Computed values

Bi1 Cs1 O4 Rb2 in I-42m, No. 121 was studied in r²SCAN, where its formation energy equals -1.39 eV/atom.
Ag4 Au5 Cu1 in P2/m, No. 10 was studied in optB88-vdW (remark: doubtful: it includes the strain energy of another functional's geometry), where its formation energy equals -0.03 eV/atom.
Within r²SCAN, Ba2 O1 Po1 in P4/nmm, No. 129 is found to have a formation energy of -2.40 eV/atom.
Within r2SCAN+rVV10, I6 Pb1 Pd1 in R-3m, No. 166 is found to have a formation energy of -0.60 eV/atom.
Within r²SCAN, Hg1 Se1 Sn1 Te1 in I-4m2, No. 119 (remark: doubtful: it includes the strain energy of another functional's geometry) is found to have a formation energy of -0.20 eV/atom.
ScSi2 in Cmcm was studied in HSE (remark: doubtful: it includes the strain energy of another functional's geometry), where its formation energy equals -0.52 eV/atom.
Within rev-vdW-DF2, Cu1 O6 Sn2 Zn3 in P4mm, No. 99 is found to have a formation energy of -1.13 eV/atom.
Within HSE06+D3(BJ), Nb1 Pt1 S2 Se1 Te1 in P1, No. 1 (P1 atomic arrangement with 80% mixed pairs) (remark: doubtful: it includes the strain energy of another functional's geometry) is found to have a formation energy of -0.63 eV/atom.
Within r²SCAN, C4H7I2NSe2 in Cc, No. 9 is found to have a formation energy of -0.11 eV/atom.
Ti6Sb2O in C2/m was studied in DFT-LDA (remark: doubtful: it includes the strain energy of another functional's geometry), where its formation energy equals -0.98 eV/atom.
Within r²SCAN, VMo2NbS8 in P2/m is found to have a formation energy of -0.79 eV/atom.
Within HSE, Ta3AgAu in Cm (remark: doubtful: it includes the strain energy of another functional's geometry) is found to have a formation energy of -0.02 eV/atom.
ZrTiPt2Si2 in P-4m2 was studied in GGA-PBEsol, where its formation energy equals -1.01 eV/atom.
Co2 Ge1 Si1 Sr2 in P4mm, No. 99 was studied in HSE (remark: doubtful: it includes the strain energy of another functional's geometry), where its formation energy equals -0.26 eV/atom.
Within HSE, Ge1 S1 Sc6 Te4 in C2/m, No. 12 is found to have a formation energy of -1.37 eV/atom.
Ag1 Mo4 Ru5 in C2/m, No. 12 was studied in r²SCAN, where its formation energy equals 0.16 eV/atom.